Computed values

amorphous form of InGaZnO4, H atom (neighbours Zn at 1.61 Å (which has 4 O), In at 1.98 Å (4 O); nearest O at 2.42 and 2.44 Å) with the most spin in its sphere at interstitial H (charge 0; as H on metal; nearest metals Zn at 1.6 Å, In at 2.0 Å, Zn at 2.5 Å, Zn at 2.7 Å and Ga at 3.0 Å) by DFT (r2SCAN) (remark: a learned potential made the glass; the structure isn't a minimum in HSE06; this form is never the stable one in HSE06) => Fermi contact term of the ¹H hyperfine interaction 487 MHz, weakest principal hyperfine coupling to the hydrogen-1 nucleus 486 MHz, A_mid(¹H) (hyperfine principal value of intermediate magnitude) 486 MHz, principal hyperfine parameter Aii of ¹H (largest in magnitude) 489 MHz
amorphous form of Ga2O3, H atom (neighbours Ga at 1.55 Å (which has 4 O); nearest O at 2.52 and 2.56 Å) at an O vacancy holding one H (charge 0; as H on metal; the missing O was bonded to 3 Ga; nearest metals Ga at 1.2 Å, Ga at 1.8 Å, Ga at 2.5 Å, Ga at 3.1 Å and Ga at 3.2 Å) by LAK on r2SCAN geometries (remark: not checked against measurements; a learned potential made the glass; this form is never the stable one in HSE06) => Fermi contact term of the ¹H hyperfine interaction 16.3 MHz, weakest principal hyperfine coupling to the hydrogen-1 nucleus 14.1 MHz, A_mid(¹H) (hyperfine principal value of intermediate magnitude) 15.3 MHz, principal hyperfine parameter Aii of ¹H (largest in magnitude) 19.7 MHz
non-crystalline In–Ga–Zn oxide with [In]:[Ga]:[Zn] = 1:2:1, H that isn't a hydroxyl's at interstitial H (charge 0; with a neutral H atom or a hole on O) by LAK on r2SCAN geometries (remark: a learned potential made the glass; such forms are almost never the stable ones; some sites aren't minima in HSE06; some sites ionize in HSE06) => mean ¹H A_iso over 9 sites 1019 MHz, ¹H hyperfine Fermi contact term (minimum over 9 sites) 759 MHz, maximum isotropic ¹H hyperfine coupling constant over 9 sites 1268 MHz, SD (1σ) of ¹H a_iso over 9 sites 147 MHz
amorphous In-Ga-Zn oxide (In:Ga:Zn = 1:1:2), H atom (neighbours Ga at 1.69 Å (which has 3 O), Zn at 1.85 Å (3 O), Zn at 1.92 Å (3 O); nearest O at 2.55 and 2.73 Å) at an O vacancy holding one H (charge 0; as H on metal; the missing O was bonded to 1 Ga and 3 Zn; nearest metals Zn at 1.8 Å, Ga at 1.8 Å, Zn at 2.9 Å, Zn at 3.4 Å and Zn at 3.4 Å) by LAK on r2SCAN geometries (remark: not checked against measurements; a learned potential made the glass; this form is never the stable one in HSE06) => Fermi contact term of the ¹H hyperfine interaction 3.5 MHz, weakest principal hyperfine coupling to the hydrogen-1 nucleus 2.3 MHz, A_mid(¹H) (hyperfine principal value of intermediate magnitude) 2.6 MHz, principal hyperfine parameter Aii of ¹H (largest in magnitude) 5.7 MHz
amorphous ternary oxide containing gallium and zinc in a mole ratio of 1 to 2, H atom (neighbours Zn at 1.66 Å (which has 3 O), Zn at 1.70 Å (3 O); nearest O at 2.62 and 2.67 Å) at an O vacancy holding one H (charge 0; as H on metal; the missing O was bonded to 4 Zn; nearest metals Zn at 1.7 Å, Zn at 2.0 Å, Zn at 2.3 Å, Zn at 2.7 Å and Zn at 3.2 Å) by DFT (r2SCAN) (remark: not checked against measurements; a learned potential made the glass; it may ionize in a larger cell; this form is never the stable one in HSE06) => Fermi contact term of the ¹H hyperfine interaction 5.5 MHz, weakest principal hyperfine coupling to the hydrogen-1 nucleus 4.4 MHz, A_mid(¹H) (hyperfine principal value of intermediate magnitude) 4.6 MHz, principal hyperfine parameter Aii of ¹H (largest in magnitude) 7.6 MHz
non-crystalline In–Ga–Zn oxide with [In]:[Ga]:[Zn] = 4:2:3, H atom (neighbours Zn at 1.80 Å (which has 4 O), In at 2.04 Å (5 O); nearest O at 2.31 and 2.46 Å) at interstitial H (charge 0; as H on metal; nearest metals Zn at 1.8 Å, In at 2.0 Å, Zn at 3.1 Å, In at 3.1 Å and Zn at 3.1 Å) by DFT (r2SCAN) (remark: a learned potential made the glass; the structure isn't a minimum in HSE06; this form is never the stable one in HSE06) => Fermi contact term of the ¹H hyperfine interaction 595 MHz, weakest principal hyperfine coupling to the hydrogen-1 nucleus 592 MHz, A_mid(¹H) (hyperfine principal value of intermediate magnitude) 593 MHz, principal hyperfine parameter Aii of ¹H (largest in magnitude) 599 MHz
non-crystalline In–Ga–Zn oxide with [In]:[Ga]:[Zn] = 1:1:4, H atom (neighbours Zn at 1.83 Å (which has 4 O), Zn at 2.09 Å (4 O); nearest O at 2.21 and 2.30 Å) with the most spin in its sphere at interstitial H (charge 0; as H on metal; nearest metals Zn at 1.8 Å, Zn at 2.1 Å, Ga at 2.4 Å, Zn at 2.4 Å and Zn at 2.9 Å) by HSE06 on r2SCAN geometries (remark: a learned potential made the glass; this form is never the stable one in HSE06) => Fermi contact term of the ¹H hyperfine interaction 1050 MHz, weakest principal hyperfine coupling to the hydrogen-1 nucleus 1045 MHz, A_mid(¹H) (hyperfine principal value of intermediate magnitude) 1052 MHz, principal hyperfine parameter Aii of ¹H (largest in magnitude) 1053 MHz
non-crystalline In–Ga–Zn oxide with [In]:[Ga]:[Zn] = 1:3:6, H atom (neighbours Zn at 1.71 Å (which has 4 O), Zn at 1.72 Å (4 O); nearest O at 2.43 and 2.46 Å) with the most spin in its sphere at interstitial H (charge 0; as H on metal; nearest metals Zn at 1.7 Å, Zn at 1.7 Å, Ga at 2.5 Å, Zn at 2.9 Å and In at 3.4 Å) by DFT (r2SCAN) (remark: a learned potential made the glass; the structure isn't a minimum in HSE06; this form is never the stable one in HSE06) => Fermi contact term of the ¹H hyperfine interaction 730 MHz, weakest principal hyperfine coupling to the hydrogen-1 nucleus 728 MHz, A_mid(¹H) (hyperfine principal value of intermediate magnitude) 730 MHz, principal hyperfine parameter Aii of ¹H (largest in magnitude) 732 MHz
amorphous In-Ga-Zn oxide (In:Ga:Zn = 1:4:1), H atom (neighbours Zn at 1.77 Å (which has 5 O); nearest O at 2.33 and 2.33 Å; H at 2.25 Å) with the most spin in its sphere at an O vacancy holding two H (charge +1; as two H on metals; the missing O was bonded to 3 Ga and 1 Zn; nearest metals Ga at 1.8 Å, Ga at 2.0 Å, Ga at 2.4 Å, Zn at 2.5 Å and Ga at 3.5 Å) by LAK on r2SCAN geometries (remark: a learned potential made the glass; the structure isn't a minimum in HSE06; this form is never the stable one in HSE06) => Fermi contact term of the ¹H hyperfine interaction 1064 MHz, weakest principal hyperfine coupling to the hydrogen-1 nucleus 1061 MHz, A_mid(¹H) (hyperfine principal value of intermediate magnitude) 1065 MHz, principal hyperfine parameter Aii of ¹H (largest in magnitude) 1066 MHz
amorphous ternary oxide containing gallium and zinc in a mole ratio of 5 to 1, H atom (neighbours Ga at 1.59 Å (which has 3 O), Ga at 1.90 Å (5 O); nearest O at 2.58 and 2.66 Å) at an O vacancy holding one H (charge 0; as H on metal; the missing O was bonded to 3 Ga; nearest metals Ga at 1.8 Å, Ga at 2.0 Å, Ga at 2.1 Å, Ga at 3.2 Å and Ga at 3.4 Å) by DFT (r2SCAN) (remark: not checked against measurements; a learned potential made the glass; it may ionize in a larger cell; this form is never the stable one in HSE06) => Fermi contact term of the ¹H hyperfine interaction 42.8 MHz, weakest principal hyperfine coupling to the hydrogen-1 nucleus 33.8 MHz, A_mid(¹H) (hyperfine principal value of intermediate magnitude) 35.9 MHz, principal hyperfine parameter Aii of ¹H (largest in magnitude) 58.6 MHz
amorphous In-Zn oxide (In:Zn = 1:2), H atom (neighbours Zn at 1.64 Å (which has 3 O), Zn at 1.73 Å (3 O); nearest O at 2.58 and 2.68 Å) at an O vacancy holding one H (charge 0; as H on metal; the missing O was bonded to 1 In and 3 Zn; nearest metals In at 1.9 Å, Zn at 1.9 Å, In at 2.4 Å, In at 2.6 Å and Zn at 3.2 Å) by HSE06 on r2SCAN geometries (remark: not checked against measurements; a learned potential made the glass; it may ionize in a larger cell; this form is never the stable one in HSE06) => Fermi contact term of the ¹H hyperfine interaction 8.8 MHz, weakest principal hyperfine coupling to the hydrogen-1 nucleus 7.7 MHz, A_mid(¹H) (hyperfine principal value of intermediate magnitude) 7.9 MHz, principal hyperfine parameter Aii of ¹H (largest in magnitude) 10.7 MHz
amorphous ternary oxide containing indium and gallium in a mole ratio of 1 to 5, H atom (neighbours Ga at 1.58 Å (which has 3 O), In at 2.10 Å (5 O); nearest O at 2.61 and 2.84 Å) at an O vacancy holding one H (charge 0; as H on metal; the missing O was bonded to 1 In and 2 Ga; nearest metals Ga at 1.8 Å, Ga at 2.0 Å, In at 2.1 Å, Ga at 3.6 Å and Ga at 3.6 Å) by LAK on r2SCAN geometries (remark: not checked against measurements; a learned potential made the glass; it may ionize in a larger cell; this form is never the stable one in HSE06) => Fermi contact term of the ¹H hyperfine interaction 76.1 MHz, weakest principal hyperfine coupling to the hydrogen-1 nucleus 70.1 MHz, A_mid(¹H) (hyperfine principal value of intermediate magnitude) 71.7 MHz, principal hyperfine parameter Aii of ¹H (largest in magnitude) 86.4 MHz
amorphous ternary oxide containing indium and zinc in a mole ratio of 1 to 5, H atom (neighbours Zn at 1.67 Å (which has 3 O), Zn at 1.68 Å (3 O); nearest O at 2.27 and 2.49 Å) at interstitial H (charge 0; as H on metal; nearest metals Zn at 1.7 Å, Zn at 1.7 Å, In at 2.8 Å, Zn at 3.0 Å and In at 3.0 Å) by DFT (r2SCAN) (remark: a learned potential made the glass; the structure isn't a minimum in HSE06; this form is never the stable one in HSE06) => Fermi contact term of the ¹H hyperfine interaction 258 MHz, weakest principal hyperfine coupling to the hydrogen-1 nucleus 257 MHz, A_mid(¹H) (hyperfine principal value of intermediate magnitude) 258 MHz, principal hyperfine parameter Aii of ¹H (largest in magnitude) 259 MHz
non-crystalline In–Ga–Zn oxide with [In]:[Ga]:[Zn] = 2:1:1, H atom (neighbours Zn at 1.73 Å (which has 4 O); nearest O at 2.36 and 2.38 Å) with the most spin in its sphere at interstitial H (charge 0; as H on metal; nearest metals Zn at 1.7 Å, In at 2.5 Å, Ga at 2.6 Å, In at 2.7 Å and In at 2.7 Å) by LAK on r2SCAN geometries (remark: a learned potential made the glass; this form is never the stable one in HSE06) => Fermi contact term of the ¹H hyperfine interaction 810 MHz, weakest principal hyperfine coupling to the hydrogen-1 nucleus 809 MHz, A_mid(¹H) (hyperfine principal value of intermediate magnitude) 810 MHz, principal hyperfine parameter Aii of ¹H (largest in magnitude) 812 MHz